First-principles data

| crystal | symmetry | method | worst-axis ρ_0λ [×10⁻¹⁶ Ω m²] |
|---|---|---|---|
| ErAuIn | No. 189 | r2SCAN meta-GGA | 72.2 |
| Sr2Zn4Ga3Si | No. 115 | r2SCAN meta-GGA | 26.3 |
| YbCuBi | No. 194 | r2SCAN meta-GGA | 107 |
| SrCuAuP | P4/nmm | r2SCAN meta-GGA | 98.7 |